Calculated properties

Formula & Symmetry & System & Functional & Aggregate compressional wave velocity V_P [km s⁻¹] & Polycrystalline shear wave velocity [km s⁻¹] & Debye temperature from elastic constants [K] & experimental value \\
\hline
CdNiRhSc & F-43m & - & PET-OMat-S (machine-learned potential) & 4.622 & 2.155 & 286.2 & - \\
Zr2HfCa3Sb6 & Cm & - & PBEsol & 3.895 & 2.032 & 224.4 & - \\
AlNiRuZr & F-43m & - & PET-OMat-S (machine-learned potential) & 5.388 & 2.326 & 316.9 & - \\
Ru2W2V3Ta5 & I4mm & - & PBEsol & 5.054 & 2.557 & 343.1 & - \\
Mo2WNbTa2 & Cmmm & - & PBEsol & 5.096 & 2.499 & 329.1 & - \\
zinc-blende SiGe & F-43m & at 6 GPa & PET-OMAD-S (machine-learned potential) & 6.272 & 3.333 & 409.7 & - \\
Y6Zn3AlGa2 & Immm & - & PBEsol & 4.748 & 2.749 & 324.1 & - \\
Mg2Ge2As3P & C2 & - & r2SCAN & 5.183 & 2.826 & 325.6 & - \\
KRbO & F-43m & - & PET-OMat-S (machine-learned potential) & 3.637 & 1.933 & 220.2 & - \\
CdRuSr2O6 & C2/m & - & PBEsol & 5.290 & 2.254 & 320.6 & - \\
Rh4TiHf3Sb4 & P-43m & - & PET-OMat-S (machine-learned potential) & 4.593 & 2.429 & 295.6 & - \\
RuNbTi3 & R3m & - & HSE06 & 6.269 & 3.415 & 449.5 & - \\
In4AlP4Sb & P1 & - & PET-MAD-S 1.6 (machine-learned potential) & 4.709 & 2.575 & 287.9 & - \\
Zn6Pt3CuMg2 & Imm2 & - & PBEsol & 4.349 & 2.198 & 293.6 & - \\
antiperovskite InY3C & - & - & PET-OMAD-S (machine-learned potential) & 5.332 & 3.304 & 381.2 & - \\
Cu2AuAgCa2Si4 & C222 & - & PBEsol & 5.192 & 2.797 & 360.4 & - \\
AuRhNb6 & Pm-3 & - & PBEsol & 5.580 & 2.872 & 372.8 & - \\
Mg2SiGeP3Bi & P1 & - & PBEsol & 4.752 & 2.463 & 286.0 & - \\
SrAlGaS2Se2 & Ama2 & - & PBEsol & 4.122 & 2.393 & 272.2 & - \\
Fe2PbS4 & I4/m & - & HSE03 & 2.815 & 1.736 & 198.0 & - \\
NbCuCo4 & F-43m & - & PET-OMat-S (machine-learned potential) & 5.609 & 2.868 & 416.9 & - \\
CdBe3Te4 & Cm & - & PBEsol & 4.103 & 2.283 & 259.1 & - \\
MgNbCuNi & F-43m & - & SevenNet-l3i5 (machine-learned potential) & 5.217 & 2.483 & 341.6 & - \\
Ti6InSn & Pm-3 & - & PET-OMAD-S (machine-learned potential) & 4.989 & 2.364 & 306.1 & - \\
CsNa2SbSeS3 & Cm & - & PBEsol & 3.004 & 1.582 & 169.5 & - \\
wurtzite InP & P63mc & - & PBEsol & 4.785 & 2.588 & 292.6 & InP (zincblende, F-43m): longitudinal speed of sound = 5.13 km/s (300 K), transverse speed of sound = 3.103 km/s (300 K, one of two shear modes), Debye temperature = 420 K (273 K, calorimetric) \\
SnRhMnTi & F-43m & - & PBEsol & 5.976 & 3.218 & 439.2 & - \\
La2CdSi & Fm-3m & - & MACE-MPA-0 (machine-learned potential) & 3.156 & 1.347 & 150.1 & - \\
Zr3Mg & Pmm2 & - & PBEsol & 4.670 & 2.350 & 279.9 & - \\
Zr3Pt & Pm-3n & - & HSE03 & 4.235 & 1.654 & 205.5 & - \\
BAl3P3As & Pmm2 & - & r2SCAN & 7.797 & 4.503 & 560.8 & - \\
Ag4AuPd3Sc4 & Imm2 & - & PBEsol & 4.433 & 2.165 & 279.7 & - \\